DFT results

Calculations on a substitutional nitrogen impurity (N_O) in amorphous In-Ga-Zn-O of composition In:Ga:Zn = 5:1:6 (O site, original bond lengths In–O 2.03 Å, Zn–O 2.05 Å, In–O 2.09 Å, Zn–O 2.44 Å) with HSE06 (remark: a learned potential made the glass; not checked against measurements, and a related check on crystals missed; the RPA puts such levels lower in energy; one site in one model) yield an E_CBM - E(+1/−1) of 0.31 eV. With DD-PBE0 on r2SCAN+rVV10 geometries, we obtain for anatase-structured TiO2–SiO2 ordered as a (100) superlattice (layers alternately 1 and 1 cation planes thick, unstressed cell, SG P21/m) (remark: not checked against measurements) a computed E_gap of 4.15 eV. With ωB97M-V//r2SCAN+rVV10, we obtain for the reaction O-H* + Hf(NEt2)4 → O-Hf(NEt2)3* + HNEt2 (first ligand exchange) on α-cristobalite SiO2(101) with 4.9 single silanols per nm² (1.63 nm² cell) (remark: not checked against measurements; other bonds change too) a reaction energy ΔE, separated reactants → separated products of -2.91 eV. Calculations on the mean line of the regular O atoms inside the amorphous SiO2 in a stack of Hf0.5Zr0.5O2 (orthorhombic, (100) orientation) on SiO2 (amorphous) with r2SCAN ΔSCF on HSE06 geometries (remark: one small model of the interface; the alloy is an ordered stand-in; includes this model's interface dipole) yield an O 1s binding energy shift with respect to the average peak position within the orthorhombic Hf0.5Zr0.5O2 of 1.93 eV. With HSE06 on r2SCAN geometries, we obtain for an O atom (bonded to 1 In and 2 Ga; 2.87 Å from the defect) at an O vacancy (charge 0; the missing O was bonded to 1 In and 3 Ga; nearest metals In at 1.5 Å, Ga at 1.6 Å, Ga at 2.7 Å, Ga at 2.7 Å and Ga at 3.1 Å) in amorphous InGaO_x (In/Ga = 1/1) (remark: such values missed their lab check; a learned potential made the glass; includes a lasting rearrangement of the glass) a nuclear quadrupole coupling constant C_Q of ¹⁷O of 5.13 MHz. With r2SCAN + T-matrix and Boltzmann transport, we obtain for a substitutional niobium impurity at the magnesium site in MgO (q = +3, without phonon-carrier scattering) (remark: this method missed its lab check on dopants that give free carriers; the defect's scattering is probably a little low) a lattice thermal conductivity at 300 K for a defect concentration of 1 × 10¹⁷ cm⁻³ of 53.7 W/(m·K), a lattice thermal conductivity κL (300 K, 1e18 defects/cm³) of 53.5 W/(m·K), a lattice heat conductivity for 1 × 10¹⁹ defects per cubic centimeter at 300 K of 50.8 W/(m·K), a lattice thermal conductivity at 300 K for a defect concentration of 1 × 10²⁰ cm⁻³ of 37.2 W/(m·K) and a lattice part of the thermal conductivity at 300 K with 1 × 10²¹ defects per cm³ of 17.0 W/(m·K). With r2SCAN+rVV10, we obtain for the reaction Hf-O + H2O → Hf-OH + H-O of one molecule with one Hf-O bond in amorphous HfO2 (at one 2.48 Å bond picked as typical, with the attacked Hf bonded to 7 O, and the leaving O to 3 Hf at angles of 96° and 138° to the bond, with the molecule beside it, before it reacts) (remark: a learned potential made the glass; other bonds change too) a d(Hf–O) between the attacked and leaving atoms of 3.10 angstrom, a r(Hf_attacked–O_molecule) of 2.78 angstrom, a separation of the migrating hydrogen from the molecule-derived oxygen of 1.02 angstrom and a distance between the leaving O and the transferred H of 1.65 angstrom. Calculations on a lone Cu adatom on Ta(110) with Cu substituting for one in four surface-layer atoms with r2SCAN+rVV10 (remark: this method missed its lab check on metal adatoms; the added element's arrangement is assumed) yield an adsorption energy relative to the free atom (negative = bound) of -3.926 eV. Calculations on a Ga atom (neighbours O at 1.84, 1.85, 1.85 and 1.90 Å; nearest metal Ga at 2.82 Å; 2.01 Å from the defect) at an O vacancy (charge +2; the missing O was bonded to 3 Ga; nearest metals Ga at 2.0 Å, Ga at 2.1 Å, Ga at 2.7 Å, Ga at 3.0 Å and Ga at 3.0 Å) in Ga2O3 in the amorphous phase with r²SCAN (remark: not checked against measurements; a learned potential made the glass; without the cell's charged background, about 0.2 eV higher per unit of positive charge; with the core hole its sign may differ) yield an initial-state ΔBE(Ga 1s) vs. the Ga mean in the defect-free film of 0.18 eV and an initial-state Ga 1s core-level shift (CLS) from the same atom's binding energy in the pristine structure of 0.64 eV. Calculations on the band of the Mo-O stretch of OH bonded to Mo and Zn (mixed with the skeletal bend at Zn bonded to four O; bend of OH bonded to three Zn; one mode per cell) at the reacting site after the step O-H* + MoO2Cl2 → O-MoO2Cl* + HCl on hydroxylated (0001) surface of wurtzite ZnO with 5.6 bridging OH groups per nm² (computational cell 1.1 nm² in area) with PBEsol (remark: such values missed their lab check in r2SCAN+rVV10; the slab has an unscreened polarization field; the product may have lower forms) yield a harmonic wavenumber of 471 cm-1. Calculations on F2 adsorbed on Si0.5Ge0.5(100)-(2×1), with one Cl on each dimer atom (coverage 0.82 per nm², intact) with rev-vdW-DF2//r2SCAN+rVV10 (remark: not checked against measurements; one random arrangement of the alloy; at best metastable, as a reacted form is lower in r2SCAN+rVV10) yield an electronic adsorption energy ΔE_ads, exothermic negative of -0.15 eV. With PBEsol ΔSCF on r2SCAN+rVV10 geometries, we obtain for a C atom (in C3H2CoNO4; bonded to O and Co; one of 3 alike) of reacted Co(CO)3(NO) (turned into C3HCoNO4 (with H from the slab, on H and Ru)) on ruthenium (0001) bearing a complete H adlayer in the fcc positions (coverage 0.99 × 10¹⁴ cm⁻²) (remark: its lab check passed, but had no case like this; other products may be lower) an EB(C 1s) (EF = 0, calibrated to one experimental line) of 286.46 eV. With transition-state theory on rev-vdW-DF2//r2SCAN+rVV10, we obtain for the reaction MoO2Cl2 → MoO2Cl* + Cl* on pristine Si–Co–Si trilayer-terminated CoSi2(111) (surface cell area 1.10 nm², p = 10 Pa) (remark: this method missed its lab check on sticking probabilities; a higher saddle may lie on the way; other bonds change too) a decadic logarithm of the reverse reaction rate constant, k in s⁻¹, at 250 °C of 12.2. With HSE06 (relaxed in HSE06), we obtain for a substitutional fluorine impurity (F_O) in amorphous In-Ga-Zn-O of composition In:Ga:Zn = 2:1:2 (O site with d(O–Ga) = 1.82 Å and d(O–In) = 2.17, 2.27, 2.31 Å in the defect-free cell) (remark: a learned potential made the glass; not checked against measurements; one site in one model) an incorporation energy of ½F2 into the O vacancy (initial charge 0, final charge +1, Fermi energy at the CBM, negative if exothermic) of -4.29 eV and an incorporation energy of ½F2 into the O vacancy (initial charge +2, final charge +1, Fermi energy at the CBM, negative if exothermic) of -4.36 eV. With r2SCAN-D4//ωB97X-D3(BJ), we obtain for Cl atom loss from gaseous SrCl2 to form SrCl (remark: not checked against measurements) a bond dissociation energy (BDE) at 0 K of 4.91 eV. With CCSD(T)//PBE0-D3(BJ), we obtain for the gas-phase reaction Ba(OEt)2 → Ba(OH)(OEt) + C2H4 (remark: not checked against measurements) a 298 K reaction enthalpy of 52.0 kJ/mol. Calculations on one tungsten atom on an unsupported, defect-free monolayer of GaSe (adsorption configuration, supercell of 64 atoms excluding the adatom) with r2SCAN+rVV10 yield a top filled electronic level, measured from the vacuum level on the side where the atom sits of -4.60 eV and a lowest unoccupied eigenvalue aligned to the electrostatic vacuum potential on the atom's side of -3.62 eV. Calculations on Ge–Ge oxidation in Ge(GeH3)3–GeH3 (Ge cluster model) by HO2⁻(aq) (3 more waters included explicitly, 1 mol dm⁻³ etchant, oxidation proceeds stepwise) with LC-ωPBE-D3(BJ)/SMD//B3LYP-D4 (remark: this method missed its lab check) yield a Gibbs free energy of the reactant complex relative to the separated reactants at 25 °C of 14.2 kJ/mol, a ΔG(intermediate) vs. separated reactants (bond broken, site left vacant, 25 °C) of 90.6 kJ/mol, a Gibbs energy of the second transition state relative to the separated reactants (Ge-O forms and O-O breaks, 25 °C) of 148.0 kJ/mol and a relative free energy of the product complex (PC) at 25 °C, with the sum of the isolated reactants set to zero of -305.9 kJ/mol. Calculations on glide by [001] on the (110) slip plane of AlCo [Pm-3m] (2% in-plane biaxial compression) with LDA on r2SCAN geometries (remark: not checked against measurements) yield an unstable stacking energy, atoms relaxed only perpendicular to the fault plane of 2067 mJ/m². With DD-PBE0, we obtain for substitutional H on an O site (H_O) in low-density amorphous InGaZnO4 (4.75 g/cm³) (mean value over the sites) (remark: a learned potential made the glass; not checked against measurements; leaves out levels buried in the valence band, so may be too shallow; some of its traps are shallow in r2SCAN, and may ionise in a larger cell) a filled Kohn-Sham defect level relative to the conduction band minimum, charge -1 of -1.97 eV. Calculations on interstitial F in BN [F-43m] (charge +1, no free-carrier scattering, 1e20 defects/cm³) with r2SCAN + T-matrix and Boltzmann transport (remark: this method missed its lab check on dopants that give free carriers; the defect's scattering is probably a little low) yield an avg. phonon-defect scattering rate (ΔIFC only, f = 3 THz) of 0.058 ns⁻¹, an avg. phonon-defect scattering rate (ΔIFC only, f = 4 THz) of 0.20 ns⁻¹, an avg. phonon-defect scattering rate (ΔIFC only, f = 6 THz) of 1.3 ns⁻¹, an avg. phonon-defect scattering rate (ΔIFC only, f = 8 THz) of 7.8 ns⁻¹, an avg. phonon-defect scattering rate (ΔIFC only, f = 12 THz) of 91 ns⁻¹ and an avg. phonon-defect scattering rate (ΔIFC only, f = 16 THz) of 94 ns⁻¹. With transition-state theory on rev-vdW-DF2//r2SCAN+rVV10, we obtain for (cyclopentadienyl)tris(dimethylamido)hafnium adsorbed on a full inhibitor layer of butanal (bound by butanal → C4H7O* + ½ H2; 4.0 per nm²), less one molecule per cell, on bare W(110) (1.48 nm² cell) (remark: not checked against measurements; with estimated vibrations) an Arrhenius desorption activation energy of the intact molecule at 250 °C of 0.70 eV, a 150 °C rate constant for desorption as the intact molecule, as log10(k/s⁻¹) of 10.7 and a 250 °C rate constant for desorption as the intact molecule, as log10(k/s⁻¹) of 12.3. Calculations on single-atom Ga on a free-standing graphene monolayer with a 4-atom vacancy (central C + 3 first neighbours) (adsorption configuration, supercell of 68 atoms excluding the adatom) with r2SCAN+rVV10 yield an adatom-side work function of 4.63 eV. With DD-PBE0, we obtain for interstitial O in amorphous In-Zn oxide (In:Zn = 1:2) (at a site where it rests at charge 0 as a peroxide ion, with O bonded to Zn at 2.04 Å, Zn at 2.05 Å, Zn at 2.11 Å, and O bonded to Zn at 2.01 Å, Zn at 2.02 Å) (remark: a learned potential made the glass; not checked against measurements, and a related check on crystals missed; a single hole may be bound too weakly; one site in one model) an E_CBM - E(0/−1) of 0.13 eV, an E_CBM - E(−1/−2) of 0.92 eV, an E(0/−1) - E_VBM of 2.54 eV and an E(−1/−2) - E_VBM of 1.75 eV.